r²SCAN gives orthorhombic Ba3UN4 in Fmm2, #42 a hole effective mass along [010] of 0.39 m0, a hole effective mass along a of 1.3 m0 and a m*h,∥c of 2.9 m0.